{"formula": "Li2AlCoO4", "sg": "P2/m, no. 10", "xc": "DFT-r2SCAN", "E_f [eV atom⁻¹]": -2.37}
{"formula": "NiPtF6", "sg": "R-3, no. 148", "xc": "r2SCANh", "max. atomic spin moment ms [Bohr magnetons]": 1.781}
{"formula": "V3CuN", "sg": "Pm-3m, no. 221", "case": "in the Co3CuN lattice", "xc": "PET-OMat-S (machine-learned potential)", "lowest zone-centre optic mode frequency (negative when imaginary) [1/cm]": 189.6}
{"formula": "LaLu2Zn", "sg": "P4mm, no. 99", "xc": "HSE03+SOC", "mean atomic volume [A^3/atom]": 28.5}
{"formula": "Al5Ga", "sg": "Cmmm, no. 65", "xc": "vdW-DF-C09", "N(E) within ~0.2 eV of EF [states/eV per atom]": 0.406}
{"formula": "Mg2HfTiN4", "sg": "P2/m", "case": "+1.5% uniaxial strain along [001]", "xc": "DFT-PBEsol", "energy difference ΔE with respect to the unstrained lattice [meV atom⁻¹]": 2.979, "uniaxial tensile stress (negative in compression) [GPa]": 6.249}
{"formula": "ZrAuCuZn", "sg": "F-43m, no. 216", "xc": "r2SCAN+SOC", "N(E) within ~0.2 eV of EF [states/eV per atom]": 0.353, "mean Fermi speed [10⁵ m/s]": 5.355}
{"formula": "ErMnCo4", "sg": "F-43m, no. 216", "xc": "DFT-PBEsol", "mean atomic volume [A^3/atom]": 13.1}
{"formula": "2H delafossite AuAlO2", "xc": "SG4", "remark": "without LO-TO splitting", "highest-frequency Γ mode without LO–TO splitting [1/cm]": 773}
{"formula": "In3Al2As5", "sg": "I-4m2", "xc": "DFT-PBEsol", "E_f [eV atom⁻¹]": -0.28}
{"formula": "YTeF", "sg": "P-6m2", "xc": "DFT-PBEsol", "remark": "without LO-TO splitting", "highest-frequency Γ mode without LO–TO splitting [1/cm]": 271}
{"formula": "silicon phosphide (SiP)", "sg": "P63mc, no. 186", "xc": "PET-MAD-S 1.6 (machine-learned potential)", "remark": "doubtful: it includes the strain energy of another functional's geometry", "E_f [eV atom⁻¹]": 0.11, "observed": "SiP (Cmc21): formation enthalpy -15 kcal/mol"}
{"formula": "RbTaSI4", "sg": "C2, no. 5", "xc": "PET-OMAD-S (machine-learned potential)", "E_f [eV atom⁻¹]": -0.96}
{"formula": "K2Na2SnO4", "sg": "C2/m, no. 12", "case": "in the K2Na2PbO4 lattice", "xc": "evGW0@r2SCAN", "calculated direct gap Eg,dir [eV]": 2.886}
{"formula": "Pd2Pt2Al", "sg": "C2/m, no. 12", "case": "in the Ni2Pt2Al lattice", "xc": "DFT-r2SCAN", "lowest zone-centre optic mode frequency (negative when imaginary) [1/cm]": 126.9}
{"formula": "strontium telluride (SrTe)", "sg": "P63/mmc, no. 194", "case": "at 3 GPa", "xc": "DFT-HSE06", "lattice parameter a [angstrom]": 4.527, "c-axis length [angstrom]": 7.938, "ρ [g cm⁻³]": 5.073, "mean NN distance [angstrom]": 3.282, "distance from tellurium to the closest atom in its first coordination shell [angstrom]": 3.282, "maximum distance from Te to its first-shell neighbors [angstrom]": 3.282, "observed": "SrTe (rock-salt, Fm-3m) at ambient pressure: density 4.83 g/cm³"}